First-principles data

formula & symmetry & system & theory & result \\
\hline
Sc$_3$Pd$_2$NiSn$_3$ & P$\bar{6}$2m & neutral Sc interstitial, 27-atom cell, from the pure elements & PET-OMat-S (machine-learned potential) & E$_{form}$ 3.20 eV \\
Ta$_2$CN & Cmc2$_1$ & - & PBEsol & density of electronic states g(E) within roughly 0.4 eV on either side of the Fermi level 0.502 states/eV per atom \\
CdHgZn$_3$Te$_5$ & Cm & - & Stillinger-Weber (force field) & lowest optical-branch frequency at the BZ center (negative for an imaginary mode) 39.20 cm-1 \\
LaYRh2Ge4 & C2/m & Sn substituting for Ge (site 2 of 3), 1 in 16 & PET-OMAD-S (machine-learned potential) & energy of substitution 0.42 eV \\